{"compound": "Au(100) slab, initially bare, with I surface coverage of 5.9 atoms per square nanometre", "system": "removal of one surface atom as AuI3(g), 1.34 nm² cell", "method": "RPBE//r2SCAN+rVV10", "remark": "not checked against measurements; an upper bound", "minimum removal energy over the sites sampled, any ligands coming from the surface [eV]": 1.08}
{"compound": "layered hexagonal GaN co-doped with 12.5 cat% Be and 12.5 cat% Hf, held flat", "system": "stress-free, one quasi-random Ga36Be6Hf6N48 cell", "method": "LDA", "remark": "not checked against measurements", "lattice constant a [Å]": 3.284, "unit-cell dimension along the c axis [Å]": 4.671}
{"compound": "amorphous InGaZnO_x (In/Ga/Zn molar ratio 3/2/1)", "system": "O atom (neighbours Ga at 1.81 Å (which has 4 O), Zn at 1.98 Å (5 O), In at 2.09 Å (5 O); 2.96 Å from the defect) at an O vacancy (charge +2; the missing O was bonded to 3 In and 1 Ga; nearest metals Ga at 2.1 Å, In at 2.3 Å, In at 2.4 Å, In at 2.8 Å and Zn at 2.9 Å)", "method": "r2SCAN with half a core hole", "remark": "such values missed their lab check; a learned potential made the glass; includes a lasting rearrangement of the glass", "chemical shift of the O K absorption edge onset vs. the same atom with the defect absent [eV]": -0.37, "shift of the intensity-weighted mean energy of the O K-edge absorption vs. the same atom with the defect absent [eV]": 0.47}
{"compound": "amorphous In-Ga-Zn oxide (In:Ga:Zn = 2:1:2)", "system": "Zn atom (neighbours O at 1.85, 1.92 and 1.96 Å; nearest metal Zn at 2.73 Å; 2.33 Å from the defect) at an O vacancy holding one H (charge 0; as H on metal; the missing O was bonded to 1 In and 3 Zn; nearest metals Zn at 1.8 Å, Zn at 2.3 Å, Zn at 2.3 Å, In at 3.1 Å and Zn at 3.6 Å)", "method": "r²SCAN", "remark": "not checked against measurements; a learned potential made the glass; the isotropic part lacks core polarization; this form is never the stable one in HSE06", "Fermi contact term a_iso for ⁶⁷Zn [MHz]": 36.1, "⁶⁷Zn hyperfine tensor eigenvalue closest to zero [MHz]": 29.9, "⁶⁷Zn HFC tensor principal value of intermediate magnitude [MHz]": 34.0, "principal value of A(⁶⁷Zn) with the largest magnitude [MHz]": 44.4}